We ran detailed balance with unit sticking on rev-vdW-DF2 on BH₂F on Ir(211) (remark: this method missed its lab check on binding energies; a bond is so stretched that an adsorbate may be little more than its pieces; some starts fell apart, so it may be short-lived) and found that its desorption rate constant at 200 °C, log10(k/s⁻¹) is 2.5, its desorption rate constant at 300 °C, log10(k/s⁻¹) is 5.0 and its desorption rate constant at 400 °C, log10(k/s⁻¹) is 6.6.